DFT-HSE06 run on SnInCuTeSe3 (space group #1) finished: calculated band gap = 1.2 eV
DFT-r2SCAN run on RhCoNb2 (space group #12) finished: density = 9.686 g/cm³, average nearest-neighbor distance = 2.657 Å, lattice parameter along the a axis = 9.011 Å, lattice parameter b = 5.521 Å, c lattice constant = 6.556 Å, conventional unit cell angle β = 133.0 °